Calculated properties

When O-adsorbed Al(100) (θ = 0.8 O/nm², initially adsorbate-free surface) (surface unit cell of 1.27 nm²) is calculated with r2SCAN+rVV10 (remark: a rebuilt layer, which a real surface needn't reach), the initial mean Bader charge of surface Al later bonded to 1 added O is 0.00 e, the mean Bader charge of surface Al bonded to 1 added O, after modification is 0.71 e, the mean Al–Al back-bond length before modification, for back bonds that stay intact, surface Al bonded to 1 of the added O is 2.836 Å and the mean interatomic distance along intact Al–Al back bonds in the modified surface, for surface Al binding 1 added O is 2.915 Å.

We ran r2SCAN+rVV10 on initially bare MgO(100), after adsorbing 8.5 HBr per nm² (1.41 nm² cell) (remark: a rebuilt layer, which a real surface needn't reach) and found that its initial mean Bader charge of surface O later bonded to 1 added H is -1.74 e, its mean Bader charge of surface O bonded to 1 added H, after modification is -1.49 e, its initial mean bond distance to back-bonded Mg neighbours, intact bonds, for surface O that takes up 1 added H is 2.104 Å and its mean interatomic distance along intact O–Mg back bonds in the modified surface, for surface O binding 1 added H is 2.108 Å.

We ran r2SCAN+rVV10 on AlN(10-10), with one OH on each top Al and one H on each top N, after adsorbing 2.2 HF per nm² (surface unit cell of 0.93 nm²) (remark: a rebuilt layer, which a real surface needn't reach; the starting surface has a lower form) and found that its mean Bader charge before the modification, lifted surface N bonded to 1 H of the added atoms is -2.09 e, its average Bader atomic charge after the modification, for lifted surface N bonded to 1 of the added H is -1.27 e, its N–Al bond length before modification, averaged over the intact back bonds of raised surface N bonded to 1 added H is 1.896 Å and its average length of the intact N–Al back bonds after surface modification (lifted surface N bonded to 1 added H) is 1.920 Å.

We ran r2SCAN+rVV10 on aminated monoclinic HfO2(001), with 3.8 bridging NH2 and 3.8 bridging OH per nm², after replacing 3.8 NH2 per nm² by Cl (surface unit cell of 1.05 nm²) (remark: the starting surface has a lower form) and found that its initial mean Bader charge of surface Hf later bonded to 1 added Cl is 2.66 e, its mean Bader charge of surface Hf bonded to 1 added Cl, after modification is 2.67 e, its initial mean bond distance to back-bonded O neighbours, intact bonds, for surface Hf that takes up 1 added Cl is 2.086 Å and its mean interatomic distance along intact Hf–O back bonds in the modified surface, for surface Hf binding 1 added Cl is 2.099 Å.

We ran r2SCAN+rVV10 on HF-dosed SiO₂ (101) surface (α-cristobalite, initially 4.9 ≡Si-OH per nm², all single silanols) after adsorption of 3.7 HF per nm² (surface unit cell of 1.63 nm²) and found that its initial mean Bader charge of surface Si later bonded to 1 added F is 3.35 e, its mean Bader charge of surface Si bonded to 1 added F, after modification is 3.37 e, its initial mean bond distance to back-bonded O neighbours, intact bonds, for surface Si that takes up 1 added F is 1.619 Å and its mean interatomic distance along intact Si–O back bonds in the modified surface, for surface Si binding 1 added F is 1.606 Å.

We ran r2SCAN+rVV10 on NiSi(010) (Pnma, b < a and b < c) with 10.6 I atoms per nm² adsorbed on the clean surface (surface unit cell of 1.13 nm²) (remark: a rebuilt layer, which a real surface needn't reach; the starting surface has a lower form) and found that its initial mean Bader charge of surface Si later bonded to 1 added I is 0.37 e, its mean Bader charge of surface Si bonded to 1 added I, after modification is 0.67 e, its mean bond length before surface modification of the Si–Ni and Si–Si backbonds that stay unbroken (surface Si that binds 1 of the added I atoms) is 2.355 Å and its mean bond length of the unbroken Si–Ni and Si–Si backbonds after surface modification (surface Si bound to 1 of the added I atoms) is 2.315 Å.

We ran r2SCAN+rVV10 on Cl-adsorbed Mo(110) (θ = 1.2 Cl/nm², initially adsorbate-free surface) (surface unit cell of 0.84 nm²) and found that its initial mean Bader charge of surface Mo later bonded to 1 added Cl is -0.07 e, its mean Bader charge of surface Mo bonded to 1 added Cl, after modification is 0.12 e, its mean Mo–Mo back-bond length before modification, for back bonds that stay intact, surface Mo bonded to 1 of the added Cl is 2.695 Å and its mean interatomic distance along intact Mo–Mo back bonds in the modified surface, for surface Mo binding 1 added Cl is 2.721 Å.

When the fluorinated (111) facet of bixbyite-structured In₂O₃ carrying 3.4 bridging fluorine atoms per square nanometer, after taking up 1.1 HF per square nanometer (surface unit cell of 1.78 nm²) is calculated with r2SCAN+rVV10 (remark: a rebuilt layer, which a real surface needn't reach), the initial mean Bader charge of surface O later bonded to 1 added H is -1.25 e, the mean Bader charge of surface O bonded to 1 added H, after modification is -1.27 e, the initial mean bond distance to back-bonded In neighbours, intact bonds, for surface O that takes up 1 added H is 2.134 Å and the mean interatomic distance along intact O–In back bonds in the modified surface, for surface O binding 1 added H is 2.154 Å.

When a rearranged form of fluorinated monoclinic ZrO2(-111), with F, after replacing 4.5 O per nm² by 2 F each (1.33 nm² cell) is calculated with r2SCAN+rVV10 (remark: a rebuilt layer, which a real surface needn't reach), the mean Bader charge before the modification, lifted surface Zr bonded to 2 F of the added atoms is 2.78 e, the average Bader atomic charge after the modification, for lifted surface Zr bonded to 2 of the added F is 2.86 e, the mean length of the intact back bonds to F before the modification (lifted surface Zr bonded to 2 F of the added atoms) is 2.151 Å and the mean length of the intact back bonds to F after the modification (lifted surface Zr bonded to 2 F of the added atoms) is 2.169 Å.

When a reconstruction of the clean β-phase Ga₂O₃ (010) face, decorated with 14.6 hydrogen adatoms per nm² (surface unit cell of 1.37 nm²) is calculated with r2SCAN+rVV10 (remark: a rebuilt layer, which a real surface needn't reach), the initial mean Bader charge of surface O later bonded to 1 added H is -1.29 e, the mean Bader charge of surface O bonded to 1 added H, after modification is -1.28 e, the initial mean bond distance to back-bonded Ga neighbours, intact bonds, for surface O that takes up 1 added H is 1.887 Å and the mean interatomic distance along intact O–Ga back bonds in the modified surface, for surface O binding 1 added H is 1.932 Å.

When F-covered diamond(100) at 23.7 F atoms/nm², starting from the clean (2×1) symmetric-dimer surface (surface unit cell of 1.01 nm²) is calculated with r2SCAN+rVV10 (remark: a rebuilt layer, which a real surface needn't reach; r2SCAN+rVV10's magnetism here may be an artefact), the mean Bader charge before the modification, lifted surface C bonded to 2 F of the added atoms is -0.04 e and the average Bader atomic charge after the modification, for lifted surface C bonded to 2 of the added F is 1.36 e.

We ran r2SCAN+rVV10 on the fluorinated (110) face of rutile-phase SnO₂ with, per square nanometer, 4.7 terminal and 4.7 bridging fluorine atoms and an additional 6.2 adsorbed HF (surface unit cell of 1.29 nm²) (remark: a rebuilt layer, which a real surface needn't reach; sensitive to the slab's thickness) and found that its initial mean Bader charge of surface O later bonded to 1 added H is -1.31 e, its mean Bader charge of surface O bonded to 1 added H, after modification is -1.28 e, its initial mean bond distance to back-bonded Sn neighbours, intact bonds, for surface O that takes up 1 added H is 2.047 Å and its mean interatomic distance along intact O–Sn back bonds in the modified surface, for surface O binding 1 added H is 2.067 Å.

When initially bare Cu(111), after adsorbing 13.7 Br per nm² (0.66 nm² cell) is calculated with r2SCAN+rVV10 (remark: a rebuilt layer, which a real surface needn't reach), the mean Bader charge before the modification, lifted surface Cu bonded to 3 Br of the added atoms is -0.03 e, the average Bader atomic charge after the modification, for lifted surface Cu bonded to 3 of the added Br is 0.65 e, the initial (pre-modification) average length of the surviving Cu–Cu back bonds of a lifted surface Cu that gains 3 Br from the added atoms is 2.518 Å and the mean Cu–Cu back-bond length after modification (intact bonds, lifted surface Cu bound to 3 added Br) is 2.440 Å.

When initially bare anatase TiO2(101), after replacing 3.4 O per nm² by S (surface unit cell of 1.16 nm²) is calculated with r2SCAN+rVV10, the initial mean Bader charge of surface Ti later bonded to 1 added S is 2.32 e, the mean Bader charge of surface Ti bonded to 1 added S, after modification is 2.21 e, the initial mean bond distance to back-bonded O neighbours, intact bonds, for surface Ti that takes up 1 added S is 1.971 Å and the mean interatomic distance along intact Ti–O back bonds in the modified surface, for surface Ti binding 1 added S is 1.949 Å.

We ran r2SCAN+rVV10 on the initially clean α-MoO₃(010) surface with 3.1 O atoms per nm² each replaced by 2 F (surface unit cell of 1.29 nm²) (remark: a rebuilt layer, which a real surface needn't reach; the slab may be too thin) and found that its initial mean Bader charge of surface Mo later bonded to 1 added F is 2.80 e, its mean Bader charge of surface Mo bonded to 1 added F, after modification is 2.83 e, its initial mean bond distance to back-bonded O neighbours, intact bonds, for surface Mo that takes up 1 added F is 1.943 Å and its mean interatomic distance along intact Mo–O back bonds in the modified surface, for surface Mo binding 1 added F is 1.927 Å.

We ran r2SCAN+rVV10 on initially bare a-InGaZnO₄ with 7.7 HF adsorbed per nm² (surface unit cell of 1.16 nm²) (remark: a rebuilt layer, which a real surface needn't reach; one patch of a glass that a learned potential made) and found that its initial mean Bader charge of surface Ga later bonded to 2 added F is 1.94 e, its mean Bader charge of surface Ga bonded to 2 added F, after modification is 2.04 e, its initial mean bond distance to back-bonded O neighbours, intact bonds, for surface Ga that takes up 2 added F is 1.866 Å and its mean interatomic distance along intact Ga–O back bonds in the modified surface, for surface Ga binding 2 added F is 1.907 Å.